Computed values

[CHGNet 0.3.0 (machine-learned potential)] C15 CaPt₂ (remark: without LO-TO splitting): highest optical phonon frequency at Γ = 174 1/cm
[DFT (PBE)] O2 Pb1 Sn1, isolated sheet, strained +1% along both in-plane axes (remark: without LO-TO splitting): highest optical phonon frequency at Γ = 469 1/cm